Simulation summary

Bi2NiHfO6 in P2_1/m, no. 11 by r2SCAN+U+rVV10 -> density 9.76 g/cm³, energy above competing phases 64 meV/atom
GaTi3O6 in P6_3/mcm, no. 193 by r2SCAN+U -> density 3.53 g/cm³, energy above competing phases 232 meV/atom
ordered KIn0.5Ga0.5O2 in I-4, no. 82 by DFT (r2SCAN) -> density 4.12 g/cm³, cohesive energy 4.14 eV/atom
Sc2ZrNbN5 in Cmcm, no. 63, NSP calculation by DFT (r2SCAN) -> density 5.51 g/cm³, cohesive energy 6.62 eV/atom, states at Fermi level 0.011 per eV per atom
AlZrMoS5 in R-3m, no. 166 by r2SCAN+rVV10 -> density 3.94 g/cm³, energy above competing phases 44 meV/atom, cohesive energy 5.21 eV/atom, states at Fermi level 0.24 per eV per atom
CmNi in Cmcm by DFT (r2SCAN) -> density 12.59 g/cm³, energy above competing phases -23 meV/atom, cohesive energy 4.53 eV/atom, states at Fermi level 0.58 per eV per atom
VCrGe2 in Amm2, no. 38 by DFT (r2SCAN) -> density 6.34 g/cm³, energy above competing phases 79 meV/atom, cohesive energy 4.07 eV/atom, states at Fermi level 0.47 per eV per atom
Ag3RuS8 in R-3, no. 148 by r2SCAN+rVV10 -> density 5.23 g/cm³, energy above competing phases 22 meV/atom, cohesive energy 3.62 eV/atom, states at Fermi level 0.30 per eV per atom